First-principles data

compound & system & theory & remark & C 1s core-level binding energy (CLBE, from the surface's pre-adsorption vacuum level, aligned to one measured peak) [eV] \\
\hline
clean amorphous Al₂O₃ & C atom (bonded to 3 H and Si; one of 3 alike) of intact adsorbed SiMe3(NMe2), at a coverage of 0.90/nm² & HSE06 ΔSCF on r²SCAN+rVV10 geometries & its lab check passed, but had no case like this; one small patch, and a learned potential made the glass; at best metastable, as a reacted form is lower & 290.31 \\